First-principles data

When monoclinic Ga4AlBN4Sb2 (Cm, #8) is calculated with DFT-r2SCAN, the density is 5.842 g/cm³, the mean distance to the nearest neighbour is 1.929 Å, the lattice constant a is 6.124 Å, the lattice constant b is 10.07 Å, the lattice constant c is 6.099 Å and the β of the conventional cell is 111.3 °. We ran r2SCAN+rVV10 on rhombohedral Ni2Se3 (R-3m, #166) and found that its density is 6.977 g/cm³, its mean distance to the nearest neighbour is 2.374 Å, its lattice constant a is 3.500 Å and its mean distance from the Ni site to its 6 nearest neighbours is 2.440 Å. We ran DFT-PBEsol on Mg2MoS5 (Cmcm) (at 15 GPa) and found that its density is 4.030 g/cm³, its mean distance to the nearest neighbour is 2.316 Å and its mean distance from the S site to its first shell of neighbours is 2.406 Å. We ran DFT-PBEsol on tetragonal ordered RuIn0.2Al0.8 (P4/mmm, #123) and found that its density is 8.749 g/cm³, its mean distance to the nearest neighbour is 2.601 Å, its lattice constant a is 3.011 Å, its lattice constant c is 15.24 Å and its mean distance from the Ru site to its first shell of neighbours is 2.695 Å. We ran DFT-PBEsol on Zr2Co4MgZn (Amm2) and found that its density is 7.713 g/cm³, its mean distance to the nearest neighbour is 2.546 Å, its lattice constant a is 4.310 Å, its lattice constant b is 5.926 Å, its lattice constant c is 8.561 Å and its mean distance from the Zr site to its 14 nearest neighbours is 2.796 Å. We ran DFT-r2SCAN on orthorhombic Sc3Hf2TaRu6 (Cmmm, #65) and found that its density is 10.80 g/cm³, its mean distance to the nearest neighbour is 2.739 Å, its lattice constant a is 4.523 Å, its lattice constant b is 13.56 Å, its lattice constant c is 6.415 Å and its mean distance from the Ru site to its 12 nearest neighbours is 2.904 Å. We ran r2SCAN+D3(BJ) on monoclinic ordered NiSe1.5S0.5 (Cm, #8) and found that its density is 6.223 g/cm³ and its mean distance to the nearest neighbour is 2.317 Å. When SrCaZnS3 (Cmcm) is calculated with DFT-r2SCAN, the density is 3.425 g/cm³, the mean distance to the nearest neighbour is 2.535 Å, the lattice constant a is 3.978 Å, the lattice constant b is 13.16 Å, the lattice constant c is 10.72 Å and the mean distance from the Sr site to its 6 nearest neighbours is 3.064 Å. We ran DFT-PBEsol on orthorhombic Hg2CdO3 (Cmc21, #36) and found that its density is 9.079 g/cm³, its mean distance to the nearest neighbour is 2.200 Å, its lattice constant a is 11.14 Å, its lattice constant b is 6.486 Å and its mean distance from the Cd site to its 4 nearest neighbours is 2.193 Å. When orthorhombic WCrCo6 (Pmm2, #25) is calculated with DFT-r2SCAN (remark: doubtful), the density is 10.86 g/cm³, the mean distance to the nearest neighbour is 2.460 Å, the lattice constant a is 4.083 Å, the lattice constant b is 5.017 Å, the lattice constant c is 4.401 Å and the mean distance from the Co site to its 12 nearest neighbours is 2.515 Å. When orthorhombic Cr4RuIr4 (Imm2, #44) is calculated with DFT-r2SCAN, the density is 15.30 g/cm³, the mean distance to the nearest neighbour is 2.582 Å, the lattice constant a is 3.698 Å, the lattice constant b is 7.946 Å, the lattice constant c is 7.963 Å and the mean distance from the Ru site to its 12 nearest neighbours is 2.654 Å. We ran DFT-r2SCAN on orthorhombic BaGaBO4 (Pnma, #62) and found that its density is 5.360 g/cm³, its mean distance to the nearest neighbour is 1.682 Å, its lattice constant a is 6.495 Å, its lattice constant b is 6.027 Å, its lattice constant c is 8.923 Å and its mean distance from the Ba site to its 4 nearest neighbours is 2.628 Å. When monoclinic Cu2GeS3 (Cm, #8) (Cm order) is calculated with DFT-r2SCAN, the density is 4.428 g/cm³, the mean distance to the nearest neighbour is 2.239 Å, the lattice constant a is 6.533 Å, the lattice constant b is 11.23 Å, the lattice constant c is 6.432 Å and the β of the conventional cell is 109.8 °. In the lab, Cu2GeS3 (cubic, F-43m) shows a density of 4.45 g/cm³ (experimental, not X-ray). When triclinic Cu4AlGa3Te8 (P1, #1) is calculated with DFT-PBEsol, the density is 5.992 g/cm³, the mean distance to the nearest neighbour is 2.574 Å, the lattice constant a is 7.325 Å, the lattice constant b is 7.770 Å, the lattice constant c is 8.168 Å and the mean distance from the Cu site to its 5 nearest neighbours is 2.795 Å. When Sc3Ni4Zn2 (C2/m) is calculated with DFT-r2SCAN, the density is 6.307 g/cm³, the mean distance to the nearest neighbour is 2.509 Å, the lattice constant a is 7.580 Å, the lattice constant b is 4.422 Å, the lattice constant c is 7.945 Å and the β of the conventional cell is 98.30 °. When Pb3AsO4F3 (P1) is calculated with DFT-PBEsol, the density is 6.591 g/cm³, the mean distance to the nearest neighbour is 2.019 Å, the lattice constant a is 4.595 Å, the lattice constant b is 7.078 Å, the lattice constant c is 7.440 Å and the mean distance from the Pb site to its 3 nearest neighbours is 2.370 Å. We ran HSE06+D3 on orthorhombic CS2 (Pbcn, #60) and found that its density is 1.390 g/cm³, its mean distance to the nearest neighbour is 1.542 Å, its lattice constant a is 6.092 Å, its lattice constant b is 8.017 Å, its lattice constant c is 7.450 Å and its mean distance from the S site to its first shell of neighbours is 1.542 Å. When CS2 (phase not stated) is measured, the density is 1.5539 g/cm³ (157.5 K). We ran DFT-r2SCAN on Nb4PbC2 (R-3m) and found that its density is 9.207 g/cm³, its mean distance to the nearest neighbour is 2.327 Å, its lattice constant a is 3.188 Å, its lattice constant c is 37.07 Å and its mean distance from the Pb site to its 12 nearest neighbours is 3.156 Å. When monoclinic TlAsP2Se6 (P21, #4) is calculated with DFT-PBEsol, the density is 5.266 g/cm³, the mean distance to the nearest neighbour is 2.332 Å, the lattice constant a is 6.689 Å, the lattice constant b is 7.914 Å, the lattice constant c is 9.711 Å and the β of the conventional cell is 90.06 °. When rhombohedral La4MgIn3 (R-3m, #166) is calculated with DFT-PBEsol, the density is 6.469 g/cm³, the mean distance to the nearest neighbour is 3.339 Å, the lattice constant a is 5.515 Å, the lattice constant c is 27.03 Å and the mean distance from the La site to its first shell of neighbours is 3.513 Å. When Pb2Sn4MgCdTe8 (Fmmm) is calculated with DFT-r2SCAN, the density is 6.705 g/cm³, the mean distance to the nearest neighbour is 3.098 Å, the lattice constant a is 8.908 Å, the lattice constant b is 12.73 Å, the lattice constant c is 17.88 Å and the mean distance from the Mg site to its 6 nearest neighbours is 3.044 Å. When rhombohedral BaMnFeP2O8 (R3, #146) is calculated with DFT-r2SCAN (remark: not the ground state), the density is 4.491 g/cm³, the mean distance to the nearest neighbour is 1.733 Å, the lattice constant a is 4.928 Å, the lattice constant c is 23.11 Å and the mean distance from the Mn site to its 6 nearest neighbours is 2.167 Å. When tetragonal NpFe2Si2 (I4/mmm, #139) is calculated with DFT-PBEsol, the density is 9.492 g/cm³, the mean distance to the nearest neighbour is 2.401 Å and the shortest distance from Si to its first shell of neighbours is 2.247 Å. We ran DFT-r2SCAN on orthorhombic MgHg2Te3 (Cmc21, #36) and found that its density is 6.401 g/cm³, its mean distance to the nearest neighbour is 2.811 Å, its lattice constant a is 13.83 Å, its lattice constant b is 7.990 Å, its lattice constant c is 7.589 Å and its mean distance from the Mg site to its 4 nearest neighbours is 2.796 Å.